r2SCAN meta-GGA predicts that Fr3AuSi4 (Pmmn) has a formation energy of -0.18 eV/atom.